Formula	Space group	Method	Rb 4p electron count per atom (filled states)	Rubidium 4p band centre (filled states only, valence band top at zero) [eV]	Cu 3d electron count per atom (filled states)	Copper 3d band centre (filled states only, valence band top at zero) [eV]	Cl 3p electron count per atom (filled states)	Chlorine 3p band centre (filled states only, valence band top at zero) [eV]
Rb2CuCl4 (rubidium copper chloride)	No. 64	r²SCAN+U+rVV10	6.0	-9.17	9.3	-3.49	5.7	-1.80